Simulation summary

compound & symmetry & system & theory & ER of the wire-grid polarizer (WGP) at 275 nm [dB] & transmission of the wire grid at 275 nm [%] \\
\hline
Y5N4 & P-3m1 & gap: HSE06, wavelength: 275, period: 100, width: 30, height: 150 & Meep, on r2SCAN & 19.6 & 56 \\